Computed values

Mg1 Se1 Te1 Zn1 (space group R3m), Bi_Se center, substituted fraction x = 1/16 by r2SCAN meta-GGA → total magnetization of the cell 1 μB, maximum local spin moment 0.274 μB